Computed values

| compound | symmetry | case | method | remark | result |
|---|---|---|---|---|---|
| BiCdS2Cl | Pnma | at 300 K | r2SCAN meta-GGA | - | frequency below which heat is carried in 100 nm grains (50%) 36 cm-1; frequency below which heat is carried in 100 nm grains (90%) 138 cm-1 |
| CaMn2O6Sn | #146 | - | r2SCAN+U and HSE06 | - | static dielectric constant 14.1 |
| ordered Sr0.5Ca1.5Si | #26 | T = 600 K | r2SCAN meta-GGA | - | lattice thermal conductivity within one 100 nm grain (a) 0.91 W/(m K); lattice thermal conductivity within one 100 nm grain (b) 0.85 W/(m K); lattice thermal conductivity within one 100 nm grain (c) 0.85 W/(m K) |
| BiRhSe | #198 | - | r2SCAN meta-GGA | without LO-TO splitting | highest zone-center phonon 220 cm⁻¹ |
| MgSc2O4 | Fd-3m | - | r2SCAN meta-GGA | - | static dielectric constant 13.9 |
| Cu2InMn | #225 | - | r2SCAN meta-GGA | - | mean on site force constant (Cu) 74 N/m; mean on site force constant (Mn) 92 N/m; mean on site force constant (In) 133 N/m |
| C2H3KS3 | #14 | conduction-band electrons | HSE06 + spin-orbit coupling | - | Seebeck coefficient at 900 K (doping 1e+18 per cm³) -768 μV/K; Seebeck coefficient at 900 K (doping 1e+19 per cm³) -569 μV/K; Seebeck coefficient at 900 K (doping 1e+20 per cm³) -371 μV/K; Seebeck coefficient at 900 K (doping 1e+21 per cm³) -168 μV/K |
| O4SiZr | #141 | - | r2SCAN meta-GGA | - | mean linear thermal expansion (1300 K) 4.6 ppm/K |